Computed values

Q: What does PBE give for PbCdTe2 [R3m] (remark: without LO-TO splitting)?
A: The top zone-centre optical mode is 132 1/cm.

Q: What does PBEsol+D4 give for AuTlTe2 [I-4m2] (-2.25% (001) biaxial strain)?
A: The calculated energy band gap is 0.00 eV.

Q: What does PBE+D3(BJ) give for 1T-HfSe2 (-1% (0001) biaxial strain)?
A: The lattice strain Δd/d_0 of the (0001) planes is 0.374 %.

Task: estimate the PBE+D3(BJ) result for CdSnO2 [P4mm] (under an applied pressure of 3 GPa).
Answer: calculated smallest valence-to-conduction band gap at the same k-point 1.049 eV

Q: What does PBE give for GeHfO4 [Cmmm]?
A: The orientationally averaged effective hole mass (harmonic average) is 1.753 mₑ.

Q: What does PET-OMat-S (machine-learned potential) give for TiWCu4 [F-43m]?
A: The incompressibility is 161 GPa.

Q: What does r²SCAN give for AgCu2Sn [Pm] (uniaxial strain ∥ [001]: +3.6%)?
A: The distance from copper to the furthest atom in its first coordination sphere is 3.403 angstrom and the mean lateral strain ε_lat is -1.191 %.

Task: estimate the MACE-MPA-0 (machine-learned potential) result for AuSbO2 [P3m1].
Answer: mean atomic volume 17.3 Å3/atom

Task: estimate the PBE result for InCoAu2Sn2 [Immm].
Answer: calculated energy band gap 0.00 eV

Q: What does r²SCAN give for a sheet of TaS2?
A: The DOS near E_F (about ±0.2 eV) is 0.508 states/eV per atom.

Q: What does PBE give for TaNbV [Imma] (-1.5% (001) biaxial strain)?
A: The strain energy E_s is 6.661 meV per atom and the mean biaxial stress (tension positive) is -4.116 GPa.

Task: estimate the r²SCAN result for SnSi3 [P-4m2] (+3% (001) biaxial strain).
Answer: calculated energy band gap 0.49 eV

Q: What does PBE give for hexagonal GeO2 (-1% (10-10) biaxial strain)?
A: The calculated energy band gap is 3.23 eV.
As measured, unstrained GeO2 (hexagonal, quartz type, P3121) has a band gap of 6.6 eV.

Task: estimate the PET-OMAD-S (machine-learned potential) result for WMoN2 [P-3m1].
Answer: modulus of rigidity (Hill average) 207.5 GPa, polycrystalline Young's modulus (Hill) 521.7 GPa, stiffness matrix element C11 548.6 GPa, stiffness matrix element C12 248.6 GPa, stiffness matrix element C13 241.8 GPa and stiffness matrix element C33 672.0 GPa

Q: What does rev-vdW-DF2 give for PbTiS3 [R3m] (uniaxial strain ∥ [11-20]: +2%)?
A: The lattice constant c is 29.46 angstrom, the ρ is 5.241 g/cm³, the average nearest-neighbor distance is 2.531 angstrom, the shortest Pb–X distance (X in the first shell) is 2.636 angstrom, the distance from lead to the furthest atom in its first coordination sphere is 2.642 angstrom and the mean lateral strain ε_lat is -0.564 %.
Experiment gives unstrained PbTiS3 (tetragonal) a density of 5.74 g/cm³ (calculated from X-ray cell).

Task: estimate the SCAN result for W3Mo [P-1] (remark: doubtful: it includes the strain energy of another functional's geometry).
Answer: total-energy difference E − E(ordered P2/m) -0.930 meV per atom

Q: What does HSE06+D4 give for In2GaAlO6 [Cm] (+1% (001) biaxial strain)?
A: The calculated energy band gap is 2.95 eV.

Task: estimate the optB88-vdW result for TaHfC2 [R-3m] (using the TaNbC2 cell parameters).
Answer: DOS near E_F (about ±0.2 eV) 0.275 states/eV per atom and average electron speed at the Fermi level 7.469 10⁵ m/s

Q: What does PBEsol+D3 give for HAlO2 [Pnnm]?
A: The calculated energy band gap is 5.96 eV.

Q: What does PBEsol give for TeO2 [P4_32_12]?
A: The heat of formation is -1.12 eV/atom.
When it is measured, the formation enthalpy is -77.1 kcal/mol (298 K).

Q: What does rev-vdW-DF2 give for MgGeO2 [C2/m] (under an applied pressure of 5 GPa)?
A: The lattice parameter along the a axis is 4.265 angstrom, the b lattice parameter is 4.186 angstrom, the lattice constant c is 10.23 angstrom, the ρ is 4.695 g/cm³, the average nearest-neighbor distance is 2.028 angstrom and the shortest Mg–X distance (X in the first shell) is 2.086 angstrom.

Q: What does r²SCAN give for GaAl5PAs5 [P3m1]?
A: The DOS near E_F (about ±0.4 eV) is 0.233 states/eV per atom.

Task: estimate the PBEsol result for HfTi2N2O [I4mm].
Answer: lowest optical-branch frequency at the BZ center (negative for an imaginary mode) 134.1 1/cm

Task: estimate the rev-vdW-DF2 result for Pt3S2Se4 [P-3m1] (remark: doubtful).
Answer: DOS near E_F (about ±0.2 eV) 0.183 states/eV per atom